First-principles data

NaHClBr (space group Cm), +1.5% biaxial strain in (100), no Poisson relaxation by HISS+SOC → computed minimum direct band gap 6.153 eV
HfSiO₄ (space group I4₁/amd), +2% equibiaxial strain in (110) by r²SCAN → computed minimum direct band gap 6.228 eV
LiAlS₂ (space group R3̄m) by TPSSh → computed minimum direct band gap 3.977 eV
CsPdO₆Br (space group P312) by LDA → computed minimum direct band gap 1.516 eV